Calculated properties

HISS predicts that interstitial-type H defect near the boundary of non-crystalline HfO2 on non-crystalline In3GaZn2O8 (z = 6.3 Å into a-In3GaZn2O8 (z = 0 at interface 1), nearest bonded atoms 1 O at q = +1 and 2 In at q = -1) (remark: one site in one model; one charge is only metastable; the same calculation in HSE06 missed its lab check) has a trap energy E_T − E_V for the +1/0 transition, with respect to the a-In3GaZn2O8 valence band of 5.88 eV. TASK gives an O vacancy with added H near the interface of amorphous Al2O3 on amorphous In3GaZn2O8 (2.6 Å into the amorphous In3GaZn2O8 from interface 1) (remark: one site in one model; a metastable level in HSE06; the glass itself may hold the carrier; the passivant doesn't stay bonded at the defect; the same calculation in HSE06 missed its lab check) a trap energy E_T − E_V for the +2/+1 transition, with respect to the a-In3GaZn2O8 valence band of 0.63 eV.